Calculated properties

* (130) orthorhombic IrZr3N surface [Cmcm, orthorhombic]: r²SCAN work function 3.82 eV
* (110) orthorhombic Fe2GdGeC surface [Cmcm, orthorhombic]: r²SCAN surface energy 1.93 J/m²
* (101) tetragonal Al4Ru surface [P-42_1c, tetragonal]: r²SCAN surface energy 1.42 J/m²
* triclinic InPt40Fe15 [P1, triclinic]: r²SCAN largest atomic moment 3.46 μB, magnetisation 0.90 T, size of the spin polarisation at Fermi level 54 %, lead of parallel spins over the best other order 25 meV per magnetic atom
* α-hafnium: r²SCAN mean energy of a set of vacancies 2.57 eV
* monoclinic Ru11RhO48 [C2, monoclinic]: r²SCAN+rVV10 (remark: the magnetic order is undecided) magnetic moment 0.02 μB per atom
* (100) chalcopyrite lithium indium telluride surface [I-42d, tetragonal]: r²SCAN+rVV10 (remark: perhaps lowered by a distortion) surface energy 0.52 J/m²
* Cu3NbSe2S2 [Cmm2], (010) surface: r²SCAN surface energy 0.64 J/m²
* (210) cubic MnNb surface [Pm-3m, cubic], spin polarisation off: r²SCAN work function 4.02 eV
* monoclinic YSb3Se6 [P2_1/m, monoclinic]: DD-r²SCANH with spin-orbit coupling theoretical band gap 1.11 eV
* trigonal GaInSeS [P-3m1, trigonal]: HSE formation energy -0.66 eV per atom
* orthorhombic SnZr2Er [Cmcm, orthorhombic]: r²SCAN shear modulus 48 GPa, Young's modulus 120 GPa
* (112) tetragonal Zr3Y2Si4 surface [P4_12_12, tetragonal]: r²SCAN+rVV10 surface energy 2.10 J/m²
* ScHBr2 [P63/mmc], (0001) surface: r²SCAN+rVV10 semilocal electron affinity 3.51 eV, semilocal ionisation energy 6.34 eV
* triclinic V12La11O36 [P1, triclinic]: r²SCAN+U density 6.31 g/cm³, energy above competing phases 12 meV/atom
* (01-15) rhombohedral NiMn3Hf2 surface [R-3m, rhombohedral]: r²SCAN surface energy 2.22 J/m²